HfGeO4 (hafnium germanate) (I-4m2) / PET-MAD-S 1.6 (machine-learned potential) / shear modulus (Hill average) 49.12 GPa / Young's modulus (Hill average) 135.9 GPa / elastic constant C11 316.6 GPa / elastic constant C12 126.6 GPa / elastic constant C13 150.7 GPa / elastic constant C33 267.7 GPa